Q: What does PBEsol on r2SCAN geometries give for dissolved Sc in Zr in P63/mmc (remark: the same calculation in r2SCAN missed its lab check on differences between solutes)?
A: The equilibrium activation enthalpy of vacancy-assisted diffusion, with its most stable site as the zero of energy is 2.78 eV.

Q: What does RPBE on r2SCAN geometries give for dissolved Ta in Hf in P6_3/mmc (remark: the same calculation in r2SCAN missed its lab check on differences between solutes)?
A: The equilibrium activation enthalpy of vacancy-assisted diffusion, with its most stable site as the zero of energy is 3.19 eV.

Q: What does PBEsol on r2SCAN geometries give for dissolved Cd in W in Pm-3n (remark: the same calculation in r2SCAN missed its lab check on differences between solutes)?
A: The equilibrium activation enthalpy of vacancy-assisted diffusion, with its most stable site as the zero of energy is 6.32 eV.

Task: estimate the optB86b-vdW on r2SCAN geometries result for dissolved K in Ru in P6_3/mmc (remark: the same calculation in r2SCAN missed its lab check on differences between solutes).
Answer: equilibrium activation enthalpy of vacancy-assisted diffusion, with its most stable site as the zero of energy 4.02 eV